Computed values

When monoclinic palladium sulfite in P21/m is calculated with optB86b-vdW, the net spin moment is 0.00 μB/atom.

When hexagonal SrPd9SbP4 in P63mc is calculated with r2SCAN meta-GGA, the net spin moment is 0.00 μB/atom.